DFT results

We ran HSE06 on r2SCAN geometries on an In atom (bonded to 5 O; 3.04 Å from the defect) at interstitial H (charge -1; as a hydroxyl; nearest metals Ga at 2.5 Å, Zn at 2.7 Å, In at 3.0 Å, In at 3.2 Å and Zn at 3.6 Å) in non-crystalline InGaZnO4 (remark: such values missed their lab check, which had only other elements; a learned potential made the glass; metals trap two of the electrons, and in HSE06 such forms are almost never as stable as charge +1; includes a lasting rearrangement of the glass) and found that its quadrupole coupling C_Q of ¹¹⁵In is -375 MHz. We ran LAK on r2SCAN geometries on an In atom (with a share of the trapped electrons; neighbours O at 2.10, 2.17, 2.25, 2.28 and 2.37 Å; nearest metal In at 2.94 Å; 5.31 Å from the defect) at interstitial H (charge -1; as a hydroxyl; nearest metals In at 2.5 Å, In at 2.5 Å, In at 2.6 Å, In at 2.8 Å and In at 2.8 Å) in non-crystalline In2O3 (remark: such values missed their lab check, which had only other elements; a learned potential made the glass; it may ionize in a larger cell; metals trap two of the electrons, and in HSE06 such forms are almost never as stable as charge +1; includes a lasting rearrangement of the glass) and found that its quadrupole coupling C_Q of ¹¹⁵In is 223 MHz and its field-gradient asymmetry η is 0.66. We ran HSE06 on r2SCAN geometries on an In atom (bonded to 6 O; 3.59 Å from the defect) at an O vacancy holding one H (charge +1; as H on metal; the missing O was bonded to 2 In and 1 Ga; nearest metals Ga at 2.0 Å, In at 2.4 Å, In at 2.7 Å, In at 3.1 Å and In at 3.3 Å) in amorphous In-Ga-Zn oxide (In:Ga:Zn = 10:1:1) (remark: such values missed their lab check, which had only other elements; a learned potential made the glass) and found that its quadrupole coupling C_Q of ¹¹⁵In is -211 MHz. We ran HSE06 on r2SCAN geometries on an In atom (bonded to 6 O at 2.12 to 2.48 Å) in amorphous InGaZnO_x (In/Ga/Zn molar ratio 5/1/3) (melt-quench model no. 2, without defects) (remark: such values missed their lab check, which had only other elements; a learned potential made the glass) and found that its quadrupole coupling C_Q of ¹¹⁵In is -168 MHz. When an In atom (bonded to 6 O at 2.07 to 2.52 Å) in amorphous In-Ga oxide (In:Ga = 3:1) (defect-free, quenched sample 2) is calculated with r2SCAN with semicore states (remark: such values missed their lab check, which had only other elements; a learned potential made the glass; the sign means little, as η is near 1), the quadrupole coupling C_Q of ¹¹⁵In is 305 MHz. We ran HSE06 on r2SCAN geometries on an In atom (bonded to 5 O at 2.07 to 2.40 Å) in amorphous InGaZnO_x (In/Ga/Zn molar ratio 2/1/1) (melt-quench model no. 4, without defects) (remark: such values missed their lab check, which had only other elements; a learned potential made the glass; the sign means little, as η is near 1) and found that its quadrupole coupling C_Q of ¹¹⁵In is 364 MHz. When an In atom (bonded to 5 O; to 6 O without the defect; 2.82 Å from the defect) at interstitial H (charge +1; as a hydroxyl; nearest metals In at 2.6 Å, Zn at 2.6 Å, In at 2.7 Å, In at 2.8 Å and Ga at 3.2 Å) in amorphous In-Ga-Zn oxide (In:Ga:Zn = 4:1:1) is calculated with r2SCAN meta-GGA (remark: such values missed their lab check, which had only other elements; a learned potential made the glass), the quadrupole coupling C_Q of ¹¹⁵In is 222 MHz and the field-gradient asymmetry η is 0.81. When an In atom (bonded to 6 O at 2.05 to 2.23 Å) in amorphous InGaZnO_x (In/Ga/Zn molar ratio 3/1/2) (melt-quench model no. 3, without defects) is calculated with r2SCAN with semicore states (remark: such values missed their lab check, which had only other elements; a learned potential made the glass), the quadrupole coupling C_Q of ¹¹⁵In is -194 MHz. When an In atom (bonded to 5 O; 3.65 Å from the defect) at an O vacancy (charge 0; the missing O was bonded to 2 In, 1 Ga and 1 Zn; nearest metals Zn at 1.8 Å, In at 1.8 Å, Ga at 2.3 Å, In at 2.6 Å and Zn at 3.3 Å) in amorphous InGaZnO_x (In/Ga/Zn molar ratio 1/3/6) is calculated with HSE06 on r2SCAN geometries (remark: such values missed their lab check, which had only other elements; a learned potential made the glass; it may ionize in a larger cell), the quadrupole coupling C_Q of ¹¹⁵In is 235 MHz. When an In atom (bonded to 6 O; 3.67 Å from the defect) at an O vacancy (charge 0; the missing O was bonded to 2 In and 2 Zn; nearest metals Zn at 1.5 Å, In at 1.9 Å, In at 2.4 Å, Zn at 2.6 Å and Zn at 3.0 Å) in amorphous In-Zn oxide (In:Zn = 1:3) is calculated with LAK on r2SCAN geometries (remark: such values missed their lab check, which had only other elements; a learned potential made the glass; it may ionize in a larger cell; includes a lasting rearrangement of the glass), the quadrupole coupling C_Q of ¹¹⁵In is 110 MHz. When an In atom (bonded to 5 O; to 6 O without the defect; 2.50 Å from the defect) at an O vacancy holding one H (charge +1; as H on metal; the missing O was bonded to 3 In and 1 Ga; nearest metals Ga at 2.0 Å, In at 2.3 Å, In at 2.4 Å, In at 2.5 Å and In at 2.9 Å) in amorphous InGaZnO_x (In/Ga/Zn molar ratio 3/1/1) is calculated with r2SCAN meta-GGA (remark: such values missed their lab check, which had only other elements; a learned potential made the glass), the quadrupole coupling C_Q of ¹¹⁵In is -198 MHz and the field-gradient asymmetry η is 0.41. We ran r2SCAN meta-GGA on an In atom (bonded to 5 O; 3.90 Å from the defect) at interstitial H (charge -1; as H on metal; nearest metals Zn at 1.7 Å, In at 2.0 Å, Zn at 2.7 Å, In at 2.8 Å and In at 3.2 Å) in amorphous indium-zinc oxide (2:1 In:Zn) (remark: such values missed their lab check, which had only other elements; a learned potential made the glass; usually not the lowest form at this charge) and found that its quadrupole coupling C_Q of ¹¹⁵In is -202 MHz and its field-gradient asymmetry η is 0.47. We ran HSE06 on r2SCAN geometries on an In atom (bonded to 5 O at 2.04 to 2.18 Å) in amorphous indium-zinc oxide (5:1 In:Zn) (melt-quench model no. 1, without defects) (remark: such values missed their lab check, which had only other elements; a learned potential made the glass) and found that its quadrupole coupling C_Q of ¹¹⁵In is -246 MHz. When an In atom (bonded to 6 O at 2.12 to 2.63 Å) in amorphous In-Ga-Zn oxide (In:Ga:Zn = 2:2:1) (defect-free, quenched sample 6) is calculated with r2SCAN with semicore states (remark: such values missed their lab check, which had only other elements; a learned potential made the glass; the sign means little, as η is near 1), the quadrupole coupling C_Q of ¹¹⁵In is 228 MHz. When an In atom (bonded to 5 O at 2.06 to 2.23 Å) in amorphous InGaZnO_x (In/Ga/Zn molar ratio 4/2/3) (melt-quench model no. 6, without defects) is calculated with LAK on r2SCAN geometries (remark: such values missed their lab check, which had only other elements; a learned potential made the glass; the sign means little, as η is near 1), the quadrupole coupling C_Q of ¹¹⁵In is -141 MHz. We ran r2SCAN meta-GGA on an In atom (bonded to 5 O at 2.04 to 2.29 Å) in amorphous InGaZnO_x (In/Ga/Zn molar ratio 1/1/2) (melt-quench model no. 4, without defects) (remark: such values missed their lab check, which had only other elements; a learned potential made the glass) and found that its quadrupole coupling C_Q of ¹¹⁵In is -254 MHz and its field-gradient asymmetry η is 0.88.